{"compound": "H transfer from NH₃* to iPr-amd* to form HiPr-amd* and NH₂* on Cu(111)", "system": "HiPr-amd: N,N'-diisopropylacetamidine, iPr-amd: N,N'-diisopropylacetamidinate", "method": "optB88-vdW//rev-vdW-DF2", "remark": "not checked against measurements", "reaction energy (each species adsorbed separately) [eV]": 0.34}